Simulation summary

According to r²SCAN+rVV10, K2Pt2In (No. 164) has an elastic shear modulus of 14 GPa and a Young's modulus (Y) of 35 GPa. According to r2SCAN, BaNiC2 (No. 129) has an elastic shear modulus of 23 GPa and a Young's modulus (Y) of 61 GPa. According to r2SCAN, NaGaGeO4 (Pna21) has an elastic shear modulus of 27 GPa and a Young's modulus (Y) of 68 GPa. At the PBEsol level, ScTa3C4 (No. 166) shows an elastic shear modulus of 213 GPa and a Young's modulus (Y) of 514 GPa. According to r²SCAN+U, CsFeGe2O6 (I41/a) has an elastic shear modulus of 17 GPa and a Young's modulus (Y) of 45 GPa. At the r2SCAN level, BaS (Pm-3m) shows an elastic shear modulus of 24 GPa and a Young's modulus (Y) of 62 GPa. At the r²SCAN+rVV10 level, TaNbO5 (Cm) shows an elastic shear modulus of 60 GPa and a Young's modulus (Y) of 162 GPa. At the r2SCAN level, CdInAsTe (No. 31) shows an elastic shear modulus of 20 GPa and a Young's modulus (Y) of 53 GPa.